Simulation summary

Crystal & Functional & Remark & Result \\
\hline
single B atom adsorbed on Rh(100) & r²SCAN+rVV10 & the program warned about an electronic state & nearest Rh neighbor distance at the minimum-energy binding site 2.03 Å; height above the topmost atom of the clean surface at the most stable adsorption site 0.50 Å; q$_{Bader}$ at the most stable adsorption site 0.21 e; adatom spin moment magnitude (Hirshfeld) at the preferred adsorption site 0.00 μB \\
a single W adatom on one layer of pseudomorphic Rh on Cu(111) & PBEsol & the added element's arrangement is assumed & nearest Rh neighbor distance in the transition-state geometry of the most favorable hop 2.28 Å; h$_{TS}$ of the easiest hop (zero at the clean surface's outermost atom) 1.90 Å; Bader charge at the saddle point for the most favorable hop 0.76 e; magnitude of the adatom's Hirshfeld spin moment at the transition state of the lowest-barrier hop 0.00 μB \\